Q: What does r2SCAN give for TiMnB4 (space group P6/mmm)?
A: The avg. Im ε_inter for λ from 800 to 2500 nm is 39.

Q: What does r2SCAN give for Y3Ru2Al9 (space group Immm)?
A: The avg. Im ε_inter for λ from 800 to 2500 nm is 33.